First-principles data

compound; case; theory; remark; result
dissociation of cyclo[CH₂CH₂CHCHCH]* into CpH* and H* on the Co(0001) surface; -; RPBE//rev-vdW-DF2; not checked against measurements; ΔE of reaction with adsorbates at infinite separation -0.18 eV
the reaction cyclo[C(CHCH)CHCHCHCH]* → cyclo[C(CHCH)CCHCHCH]* + H* on Ir(211); -; r2SCAN+rVV10//rev-vdW-DF2; not checked against measurements; ΔE of reaction with adsorbates at infinite separation -0.46 eV
Mo(110) with a terrace F coverage of 8.0 nm⁻²; etch step *MoO2F + *F → MoO2F2(g) (the Mo is an adatom, and takes F from the terrace), 1.12 nm² surface cell; r2SCAN+rVV10; not checked against measurements; "reaction energy with the separated products as the final state 4.24 eV; ΔE_rxn before desorption of the products 0.62 eV; desorption energy of the product molecule 3.61 eV; reaction energy, final state the adsorbed product in its most stable form found 0.28 eV; product desorption energy, starting from its lowest-energy adsorption mode found 3.95 eV"
reaction Ru(cyclo[C(CH(CH3)2)CHCHC(CH2)CHCH])(chd)* → Ru(chd)* + cyclo[C(CH(CH3)2)CHCHC(CH2)CHCH]* on Ru(0001); chd: 1,3-cyclohexadiene; rev-vdW-DF2; this method puts whole depositions too far uphill; ΔE of reaction with adsorbates at infinite separation -0.37 eV
bare Cu(111); "reaction Ru(tmm)(CO)3 → Ru(tmm)(CO)2* + CO* (Ru(tmm)(CO)3 = tricarbonyl(trimethylenemethane)ruthenium) at a full inhibitor layer of hexanethiol (bound by HexSH → C6H13S* + ½ H2; 6.1 per nm²), less one molecule per cell,, 1.48 nm² cell"; rev-vdW-DF2//r2SCAN+rVV10; "not checked against measurements; the inhibitors move aside, over an unknown barrier"; reaction energy with the products still adsorbed, referenced to the separated reactants 2.55 eV
the reaction MoO2I* → MoOI* + O* on Si-terminated Mo3Si(110); -; optB88-vdW//rev-vdW-DF2; this method puts whole depositions too far uphill; ΔE of reaction with adsorbates at infinite separation 0.22 eV
clean (101̄0) facet of GaN; "etch step *GaF + HF(g) → *GaF-F + H (on 1 N) (HF splitting its H-F bond; once the site has reacted with 1 HF), 0.99 nm² surface cell"; RPBE//r2SCAN+rVV10; "not checked against measurements; other bonds change too"; product energy relative to the separated reactants -1.73 eV
a-SiO₂ with a surface OH coverage of 4.1 per nm²; "reaction O-H* + SiH(NMe2)3 → O-SiH(NMe2)2* + HNMe2 (SiH(NMe2)3 = tris(dimethylamino)silane) at a full inhibitor layer of (dimethylamino)trimethylsilane (bound by SiMe3(NMe2) + H* → SiC3H9* + C2H7N; 2.8 per nm²), less one molecule per cell,, 1.45 nm² supercell"; optB88-vdW//r2SCAN+rVV10; "not checked against measurements; one patch of a glass that a learned potential made; the slab has a lower form"; ΔE_rxn (separated reactants → separated products) -1.06 eV
a-Al₂O₃ with a surface OH coverage of 7.2 per nm²; "reaction O-H* + Mo(MeCp)(CO)2(NO) → O-Mo(CO)2(NO)* + MeCpH (Mo(MeCp)(CO)2(NO) = dicarbonyl(methylcyclopentadienyl)(nitrosyl)molybdenum) at a full inhibitor layer of (dimethylamino)trimethylsilane (bound by SiMe3(NMe2) + H* → SiC3H9* + C2H7N; 2.7 per nm²), 1.11 nm² supercell"; ωB97M-V//r2SCAN+rVV10; "not checked against measurements; one patch of a glass that a learned potential made; the slab has a lower form"; "reaction energy with the products still adsorbed, referenced to the separated reactants 1.54 eV; ΔE_rxn (separated reactants → separated products) 1.06 eV"
CH₃CC(ads) → CH₂CC(ads) + H(ads) on hexagonal MoSi₂(101̄1) (Si termination); -; rev-vdW-DF2; not checked against measurements; ΔE of reaction with adsorbates at infinite separation 0.68 eV
Si₂₈B₂₄N₅₄C₈H₁₀ model of amorphous SiBCN with 8 at.% hydrogen; reaction B-C + HF → B-F + H-C of one molecule with one B-C bond, cleavage of one 1.59 Å bond selected for a low-lying TS, attacked B coordinated to 2 N and 1 C, departing C to 3 B and 1 Si at 99°, 116° and 126° relative to the cleaved bond; r2SCAN on r2SCAN+rVV10 geometries; "the same calculation in r2SCAN+rVV10 missed its lab check on reaction energies; the glass is a bond-switching model; this glass's gap and easiest reactions may be those of defects"; energy change on reaction, starting from the free gas and the gas-free glass (negative when favoured) -1.90 eV
CH₃CHNCH₃* dissociation to CH₃CNCH₃* + H* over the Ru/Si-terminated CsCl-type RuSi(110) slab; -; rev-vdW-DF2; not checked against measurements; ΔE of reaction with adsorbates at infinite separation -0.07 eV
amorphous hydrogenated silicon carbonitride (a-SiCN:H) containing 39 at.% hydrogen (Si₃₆N₂₂C₂₈H₅₄ model); reaction Si-H + CH3OH → Si-OCH3 + H2 of one molecule with one Si-H bond, local environment of one 1.5 Å bond selected for an energetically low transition state: target Si linked to 2 H, 1 N and 1 C, outgoing H to 1 Si; r2SCAN+rVV10; "this method missed its lab check on reaction energies; the glass is a bond-switching model"; reaction energy (relative to the gas-phase molecule and pristine glass, by-product in the gas phase, negative if exothermic) -1.13 eV
fragmentation of adsorbed CH₂NCH into CH₂N and CH adspecies on Si-terminated TaSi₂(101̄2); -; RPBE//rev-vdW-DF2; "not checked against measurements; the surface itself rearranges"; ΔE of reaction with adsorbates at infinite separation -0.62 eV
surface step TiCl₄* + AlCl₂* → AlCl₃* + TiCl₃* on the aluminum-terminated (110) face of Al₃Ti; -; RPBE//rev-vdW-DF2; this method puts whole depositions too far uphill; ΔE of reaction with adsorbates at infinite separation 0.10 eV
Ge(110) surface with all other surface sites capped by H; "reaction GeH3* → GeH* + H2(g) (elimination from an adsorbed fragment; the group's H leaves with one of its own H atoms) at two bonded surface atoms (Ge-GeH3 and Ge-H), 1.36 nm² surface cell"; ωB97M-V//r2SCAN+rVV10 with a CCSD(T) cluster correction; "not checked against measurements; the surface rearranged as it relaxed"; "energy change of reaction, final state = separated products 1.59 eV; energy of reaction to the adsorbed products (desorption not included) 1.47 eV; desorption energy E_des (gaseous product) 0.12 eV"
a-Ta₂O₅ with a surface OH coverage of 4.7 per nm²; reaction MoOF4 → MoOF3* + F*, 1.27 nm² supercell; r2SCAN+rVV10; "not checked against measurements; one patch of a glass that a learned potential made; the slab has a lower form"; reaction energy with the products still adsorbed, referenced to the separated reactants -1.33 eV
otherwise H-covered Si(001)-2×1; "reaction SiH2CH3* + H* → SiH2* + CH4(g) (elimination from an adsorbed fragment; the group's CH3 leaves with the other site's H) at neighbouring atoms of two dimers in one row (Si-SiH2CH3 and Si-H), 2.36 nm² cell"; r2SCAN+rVV10; "not checked against measurements; the path's product lies well above the lowest"; "energy change of reaction, final state = separated products 2.59 eV; energy of reaction to the adsorbed products (desorption not included) 2.46 eV; desorption energy E_des (gaseous product) 0.13 eV"
the reaction Ti(cyclo[CCHCHCHCHCH])(C6H6)* → Ti(C6H6)* + cyclo[CCHCHCHCHCH]* on Si-terminated C54-TiSi2(111); -; rev-vdW-DF2; this method puts whole depositions too far uphill; ΔE of reaction with adsorbates at infinite separation -0.99 eV
N(CH₃)₂(ads) → CH₃NCH₂(ads) + H(ads) on Si-terminated RhSi(011) (MnP type, axes b < a < c); -; r2SCAN+rVV10//rev-vdW-DF2; not checked against measurements; ΔE of reaction with adsorbates at infinite separation 0.54 eV
CH₂CCCCH₂* dissociation into CH₂CC* + CH₂C* on ScSi(010) with a mixed Sc/Si termination (c < a < b); -; optB88-vdW//rev-vdW-DF2; not checked against measurements; ΔE of reaction with adsorbates at infinite separation 0.31 eV
the reaction AlH(CH3)2* → Al(CH3)2* + H* on Al/Ni-terminated NiAl(110) precovered with 8.5 CO per nm²; 0.94 nm² cell; optB88-vdW//rev-vdW-DF2; "this method puts whole depositions too far uphill; the products may have a lower form, or attract"; ΔE of reaction with adsorbates at infinite separation -0.19 eV
amorphous Si₃N₄ with surface densities of 4.3 NH₂ and 4.3 NH per nm²; "reaction N-H* + Mo(NtBu)2(NMe2)2 → N-Mo(NtBu)2(NMe2)* + HNMe2 (Mo(NtBu)2(NMe2)2 = bis(tert-butylimido)bis(dimethylamido)molybdenum) at a full inhibitor layer of acetic acid (bound by AcOH + NH2* → C2H3O2* + NH3; 4.3 per nm²), less one molecule per cell,, 1.16 nm² supercell"; rev-vdW-DF2//r2SCAN+rVV10; "not checked against measurements; its edge-sharing tetrahedra may be unusually reactive; one patch of a glass that a learned potential made; the separated products may be too high; the slab has a lower form"; ΔE_rxn (separated reactants → separated products) -0.07 eV
dissociation of adsorbed C₂H₆ into adsorbed C₂H₅ and H on the Co/Si-terminated CoSi(100) surface; -; optB88-vdW//rev-vdW-DF2; not checked against measurements; ΔE of reaction with adsorbates at infinite separation 0.25 eV